DFT results

vdW-DF3-opt1 predicts that the CaLaZnIn (110) surface [F-43m] (8.0 Å thick) (remark: doubtful) has a DOS within ~0.2 eV of EF of 0.653 states/eV per atom.
PBEsol predicts that VMoPt12Pd2 [I4/mmm] has an incompressibility of 278 GPa.
r2SCAN gives Sc3AsSe2 [C2/m] a DOS within ~0.4 eV of EF of 0.488 states/eV per atom, a G_VRH of 53.06 GPa, a Hill-averaged Young's modulus of 132.2 GPa, a Poisson's ratio (Voigt–Reuss–Hill average) of 0.246, a longitudinal sound velocity vl (polycrystalline) of 5.626 km s⁻¹ and a speed of sound (shear waves, polycrystal) of 3.266 km s⁻¹.
In experiments on CaTiO3 (Pnma), a = 3.84 Å (perovskite, on the paper's own axes). PBEsol gives orthorhombic CaTiO3 [Pnma] a unit-cell edge length a of 5.437 angstrom, a lattice constant b of 7.592 angstrom and a cell length c of 5.336 angstrom.
HSE06 gives a neutral Ge vacancy (site 6 of 11) in Sn4Ge11Si [P3m1] (48-atom cell) a DOS within ~0.4 eV of EF of 0.134 states/eV per atom.
r2SCAN gives the Ba2SrAu6 (10-10) surface [P6/mmm] (21.4 Å thick) a WF of 3.19 eV.
r2SCAN predicts that Nb5As4 [I4/m] has a unit-cell edge length a of 9.892 angstrom and a cell length c of 3.468 angstrom.
HLE17 predicts that the BeZnTe2 (010) surface [Pna2_1] (16.5 Å thick) has an E_vac − E_CBM of 3.77 eV.
HSE06 gives the Mg2RhSi (10-10) surface [P6_3/mmc] (7.2 Å thick) a WF of 3.74 eV.
LDA gives Ti3Nb2Al2 [R-3m] a DOS within ~0.4 eV of EF of 1.125 states/eV per atom.
HSE06+D3(BJ) gives Hf5S5Se3Te2 [Cm] a calculated max. energy gap near EF of 0.606 eV and a calculated E_LUMO − E_HOMO of 0.606 eV.
HSE06 predicts that a (100) film of V3Mo (about 9 Å thick ({100} on the underlying cubic axes), with Ta for the outermost V) has a calculated band gap of 0.00 eV.